K2Na2SeS in P4mm
functional: r2SCAN+rVV10
V/N: 26.8 Å^3/atom

BaSr2Al4 in Immm
functional: DFT-r2SCAN
Ba 5d partial density of states at the Fermi level per eV per Ba atom: 0.67
Sr 4d partial density of states at the Fermi level per eV per Sr atom: 0.56
Al 3p partial density of states at the Fermi level per eV per Al atom: 0.74

SrPdTeO6 in P312
functional: DFT-r2SCAN
Pd 4d electron count per atom (filled states): 7.8
centroid of the occupied Pd 4d PDOS (E_VBM = 0): -3.46 eV
Te 5s electron count per atom (filled states): 0.7
centroid of the occupied Te 5s PDOS (E_VBM = 0): -9.38 eV
Te 5p electron count per atom (filled states): 1.2
centroid of the occupied Te 5p PDOS (E_VBM = 0): -5.38 eV

Ca2PtAuAl4 in Amm2
functional: DFT-r2SCAN
ε″ (interband, 0.5 eV): 60
ε″ (interband, 0.75 eV): 32
ε″ (interband, 1 eV): 22
ε″ (interband, 1.25 eV): 18
ε″ (interband, 1.5 eV): 14
ε″ (interband, 2 eV): 14

Mg30NiTiO32 in P4/mmm
functional: r2SCAN+U
m*_DOS (electrons): 11 mₑ
effective density of states at the conduction band edge at 300 K: 8.9e+20 cm^-3
spacing of the two lowest conduction bands in the spin channel of the CBM: 0.00 eV
energy offset to the CBM of the other spin channel: 0.44 eV
mh: 2.4 mₑ
density-of-states mass md* for holes: 4.4 mₑ

Pd6PtZn2 in P42/mnm
functional: DFT-r2SCAN
μ_0M_s: 0.058 T
spin polarization at EF: -40 %

Ti5Mn4Ru in P4/mmm
functional: DFT-r2SCAN
average net Bader charge per Ti atom: 1.16 e
average net Bader charge per Mn atom: -1.07 e
average net Bader charge per Ru atom: -1.55 e

PtAsSe4 in C2/m
functional: r2SCAN+rVV10
C11: 41.3 GPa
C12: 23.4 GPa
C13: 31.3 GPa
C22: 129 GPa
C23: 42.6 GPa
C33: 79.9 GPa

BaCuCmS3 in Cmcm
functional: DFT-r2SCAN
ΔE_hull: 0.0 meV/atom
cohesive energy Ec: 5.01 eV per atom
ρ: 6.30 g/cm^3
total magnetization: 0.00 μB per formula unit
energy of formation including the spin-orbit interaction: -1.906 eV per atom

Eu2P3O10 in Cm
functional: DFT-r2SCAN
compression modulus: 82 GPa

Cs3Pm3NpS8 in R-3m
functional: r2SCAN+rVV10
remark: 4f levels left out
calculated Eg (direct): 1.11 eV
calculated band-gap energy (incl. SOC): 1.26 eV

LaRh2GaGe in I4mm
functional: DFT-r2SCAN
interband ε2 averaged over 800–2500 nm: 27